Calculated properties

Formula & Symmetry & Case & Method & Remark & Surface energy γ [J/m^2] \\
\hline
cubic BaPb$_3$ & Pm-3m & (111) surface plane & r2SCAN+rVV10 & - & 0.49 \\
hexagonal ThB$_2$ (thorium diboride) & P6/mmm & (10-10) surface plane & DFT-PBE & - & 2.10 \\
orthorhombic Cs$_2$Ru$_3$Rh$_3$P$_5$ & Imm2 & (001) surface plane, another cut & r2SCAN+rVV10 & - & 0.70 \\
rhombohedral Ba$_4$Pd$_{11}$Cd$_2$ & R-3m & (0001) surface plane & DFT-r2SCAN & - & 0.34 \\
orthorhombic ZrNiH & Cmcm & (130) surface plane, no spin & r2SCAN+rVV10 & - & 1.81 \\
tetragonal CuZnS$_2$ & P-4m2 & (201) surface plane & DFT-r2SCAN & - & 0.58 \\
L12 ScPt3 & Pm-3m & (221) surface & r2SCAN+rVV10 & - & 2.52 \\
YTc2 & P63/mmc & (0001) surface & DFT-PBE & - & 1.76 \\
Po & Pm-3m & (210) surface & r2SCAN+rVV10 & - & 0.39 \\
trigonal CuCdI$_3$ & P-3m1 & (10-10) surface plane & optB86b-vdW & - & 0.25 \\
tetragonal CsCo$_2$P$_2$ & I4/mmm & (001) surface plane, no spin & r2SCAN+rVV10 & - & 0.49 \\
hexagonal BaCu & P6$_3$/mmc & (0001) surface plane & DFT-r2SCAN & - & 0.25 \\
tetragonal GeS2 & I-42d & (112) surface & r2SCAN+rVV10 & - & 0.59 \\
CdZnSe2 & P-4m2 & (001) surface & r2SCAN+rVV10 & - & 0.19 \\
tetragonal LiAgO$_2$ & I4$_1$22 & (110) surface plane, another cut & r2SCAN+rVV10 & may be polar & 1.56 \\
trigonal BaPtSbH & P3m1 & (01-11) surface plane & r2SCAN+rVV10 & - & 0.65 \\
monoclinic Be$_4$P$_6$N$_{12}$S & Cm & (010) surface plane, another cut & DFT-r2SCAN & - & 1.62 \\
cubic Lu$_2$Y$_6$N$_7$ & Fm-3m & (100) surface plane & r2SCAN+rVV10 & - & 1.29 \\
LaCo2B2C & I4/mmm & (112) surface, no spin & DFT-r2SCAN & - & 1.56 \\
alpha-hafnium diantimonide & - & (010) surface plane & DFT-r2SCAN & - & 0.88 \\
tetragonal ThPtGe$_2$Si & I4mm & (110) surface plane & r2SCAN+rVV10 & - & 1.33 \\
tetragonal Mg$_4$PdPt$_4$ & I4/mmm & (001) surface plane & DFT-r2SCAN & - & 1.55 \\
hexagonal BaAgGe & P6$_3$/mmc & (10-12) surface plane & DFT-PBE & - & 0.51 \\
tetragonal BaAu$_2$Ge$_2$ & I4/mmm & (100) surface plane & DFT-PBE & - & 0.61 \\
orthorhombic LaScAu & Pnma & (010) surface plane & DFT-r2SCAN & - & 1.13 \\
cubic WAl$_{12}$ & Im-3 & (310) surface plane & DFT-r2SCAN & - & 1.29 \\
BaLa2PdO5 & P4/mbm & (201) surface & DFT-r2SCAN & - & 1.26 \\
orthorhombic lanthanum gallium oxide & - & (112) surface plane & DFT-r2SCAN & - & 1.24 \\
tetragonal CsNi$_2$P$_2$ & I4/mmm & (001) surface plane, no spin & r2SCAN+rVV10 & - & 0.51 \\
HgZr2TiS6 & P3m1 & (0001) surface & DFT-r2SCAN & - & 0.04 \\
orthorhombic CaRh$_2$B$_2$ & Fddd & (110) surface plane & DFT-r2SCAN & - & 1.63 \\
rhombohedral Ni$_3$B$_{12}$S$_8$ & R-3m & (11-23) surface plane, no spin & DFT-r2SCAN & may be polar & 0.96 \\